DFT results

Task: estimate the r²SCAN result for Li5Mg2N3 (R-3m).
Answer: cohesive energy 3.16 eV/atom

Task: estimate the r²SCAN result for LaRu4Ir4Ga8 (I4/mmm).
Answer: cohesive energy 5.25 eV/atom and states at Fermi level 0.505 per eV per atom

Task: estimate the r2SCAN+rVV10 result for triclinic Rb₂TeI₂Cl₄ (P-1, No. 2).
Answer: cohesive energy 2.67 eV/atom

Q: What does r²SCAN give for cubic PaAu₂In (Fm-3m, No. 225)?
A: The cohesive energy is 4.38 eV/atom.

Q: What does r²SCAN give for cubic NaMgCoH₆ (F-43m, No. 216)?
A: The cohesive energy is 2.47 eV/atom.

Task: estimate the r²SCAN result for tetragonal LiCoNiAl₄ (P4/mmm, No. 123).
Answer: cohesive energy 4.00 eV/atom and states at Fermi level 0.48 per eV per atom

Q: What does r²SCAN give for Ag4TeSe3S4 (P1)?
A: The cohesive energy is 2.80 eV/atom.

Task: estimate the r²SCAN result for cubic LiMgCdIn (F-43m, No. 216).
Answer: cohesive energy 1.87 eV/atom and states at Fermi level 0.22 per eV per atom

Task: estimate the r²SCAN result for trigonal Ru₂Os₆B₁₀H (P-3m1, No. 164).
Answer: cohesive energy 6.87 eV/atom and states at Fermi level 0.254 per eV per atom

Task: estimate the r²SCAN result for orthorhombic AcSi (Cmcm, No. 63).
Answer: cohesive energy 4.73 eV/atom

Task: estimate the r²SCAN result for tetragonal Ta₃W₅ReRu (P4mm, No. 99).
Answer: cohesive energy 7.94 eV/atom and states at Fermi level 0.498 per eV per atom